DFT results

rev-vdW-DF2 gives N in place of one Si atom in the top plane of the Si-terminated hexagonal MoSi2(10-11) surface (N shifts off the site during geometry optimization) a N height above the topmost atoms of the clean surface of -0.35 Å, a Δr(N) relative to the lattice site of 1.59 Å, a distance from the nitrogen atom to its nearest silicon neighbor of 1.80 Å, a distance from the nitrogen atom to its nearest molybdenum neighbor of 2.09 Å, a Bader effective charge of N of -1.86 e and a Δr_max (host atoms) of 0.37 Å.
r2SCAN+rVV10 gives Mg/Zr co-substituted wurtzite AlN with cation-site fractions of 8.33% Mg and 8.33% Zr ((0001) epitaxial film, +2% biaxial strain, alloy modeled by one Al40Mg4Zr4N48 SQS) (remark: not checked against measurements) a static dielectric tensor component ε11 = ε22 at constant strain (3 ∥ c) of 8.93 and a static dielectric constant parallel to c at constant strain, ε∥^S of 11.93.
ωB97M-V/SMD//B3LYP-D4 with 12 explicit outer waters gives the [Ru(C3H4N2)2(H2O)4]3+ cation in aqueous media (octahedral, doublet, ligand bound by 2 ring N, protonated at ring N ×2; ligand, in any protonation state: imidazole) a net IAO charge on the outer-sphere waters of 0.68 e.
DFT (r2SCAN) predicts that Ag impurity at the Sigma 11 (113) symmetric tilt boundary about [1-10] in fcc Ir (1 solute atom per 0.86 nm²) (remark: not checked against measurements) has a surface segregation energy from a substitutional site in bulk Ir, solute at its most stable site on either fracture surface (negative if bound) of -2.07 eV.
r2SCAN+rVV10 gives Mo(CO)6 on clean monoclinic WO3(001) (associative (non-dissociative) adsorption at 0.92 nm⁻²) a deformation energy of the surface of 0.07 eV, a molecular deformation energy on adsorption of 0.03 eV, an adsorbate-surface interaction energy relative to the deformed fragments of -0.99 eV and an Ec^nl contribution to E_ads of -0.48 eV.
DFT (r2SCAN) gives Ti at the coincidence interface of Cu(111) with N-terminated WC-type TaN(0001) (substituting on the most open Cu site, one solute atom per 0.66 nm², matched at 4:3 surface cells, rotated by 30°, TaN strained by -0.6% and -0.6%) (remark: not checked against measurements; an idealized interface, with no sites tried inside the TaN; the two sides sheared, so it depends on the coverage) a dopant or impurity segregation energy, bulk Cu substitutional site as zero (negative if trapped) of 0.05 eV.
r2SCAN+rVV10 predicts that a pseudomorphic Ru film on Cu(110) (3 ML) has a WF of 4.54 eV, a minimum first-layer–substrate Cu distance of 2.62 Å, an average Bader charge of the first-layer atoms of -0.03 e, a top-layer spin magnetic moment per atom (Hirshfeld, absolute value) of 0.00 μ_B and a d-band center (εd) of the topmost layer relative to EF of -1.58 eV.
r2SCAN+rVV10 gives a C atom (in CO; bonded to O, and to 3 Co of the surface) of the adsorbed product of the step Ru(dmbd)(CO)3 → Ru(dmbd)(CO)2* + CO* (dmbd = 2,3-dimethylbutadiene) on adsorbate-free Co(0001) (coverage = 1.19/nm2) (remark: the product may have lower forms) a C–O bond length of 1.19 Å, a carbon–cobalt bond distance to the surface of 1.96 Å and a height above the topmost non-hydrogen atom of the adsorbate-free surface of 1.4 Å.
r2SCAN+rVV10 gives the reaction Mo(MeCp)(CO)2(NO) → O* + C8H7MoNO2* (Mo(MeCp)(CO)2(NO) = dicarbonyl(methylcyclopentadienyl)(nitrosyl)molybdenum) at a full inhibitor layer of bis(dimethylamino)dimethylsilane (bound by SiMe2(NMe2)2 → SiC4H12N* + C2H6N*; 1.1 per nm²), less one molecule per cell, on bare TiN(100) (1.78 nm² cell) (remark: not checked against measurements; an unconfirmed saddle; its electronic state is in doubt) an apparent barrier (transition state vs. separated reactants) of -2.62 eV, a surface reaction barrier starting from the adsorbed state of 0.45 eV and an inhibitor-induced shift in transition-state energy (inhibited minus uninhibited surface, each at its best site) of -0.11 eV.
HSE06 on r2SCAN+rVV10 geometries gives Sc substituting for Al paired with an N vacancy at the 180° domain wall on (10-10) in wurtzite AlN (m-plane IDB*, defect in the +1 charge state at (0.333, 0.667, 0) + (0.667, 0.333, 0), nonpolar parent setting, areal density 1/(93 Å²)) (remark: not checked against measurements; uncorrected for its images' field, which can attract the wall) a trapping energy of the defect at the domain wall, positive if attractive of 0.259 eV and an absolute domain-to-domain energy difference of the defect of 0.000 eV.
DFT (LDA) predicts that aluminum-doped HfO2 in the polar Pca2_1 phase, Al on 6.25% of cation sites with compensating V_O on 1.56% of O sites ((001) film with εxx = εyy = +2% in the film plane, one quasirandom Hf30Al2O63 supercell, monodomain, index 1 for the long axis, index 3 for the polarization direction relative to fluorite) (remark: not checked against measurements) has an e33 piezoelectric coefficient of -1.78 C/m², an e31 piezoelectric coefficient of -2.18 C/m², an e32 piezoelectric coefficient of -1.52 C/m², an e15 piezoelectric coefficient of -0.46 C/m² and an e24 piezoelectric coefficient of 0.79 C/m².
optB88-vdW//rev-vdW-DF2 predicts that NH* → H* + N* on W(110) (remark: not checked against measurements) has a ΔrE for separately adsorbed species of -0.20 eV.